DFT results

1. gas-phase proton-transfer reaction NbF5 + CH3CH2OH → Nb(CH3CH2O)F4 + HF: ωB97X-D3(BJ) d(Nb-F) for the reacting bond of reactant 1 1.87 angstrom, Nb-F Mayer BO (reacting bond, reactant 1) 0.93, Hirshfeld partial charge on the Nb atom of the first reactant 1.16 e, r(H-O) for the reacting bond of reactant 2 0.96 angstrom, Mayer's bond order for the reacting hydrogen-oxygen bond in the second-listed reactant 0.98